First-principles data

r2SCAN meta-GGA predicts that Hf2W10Mo9C21 (space group P31m) (near configuration) has a DOS within ~0.4 eV of EF of 0.289 states/eV per atom.
PET-MAD-S 1.6 (machine-learned potential) gives potassium astatide (space group Fm-3m) an E_form of -1.6 eV atom⁻¹.
HSE06 hybrid DFT gives a Ti2Se(110) slab (space group C2/m) (9.8 Å thin film) a calculated VBM–CBM gap of 0.0 eV.
rVV10 gives an IrNi2(001) slab (space group I4/mmm) (15.4 Å thin film) a calculated VBM–CBM gap of 0.0 eV.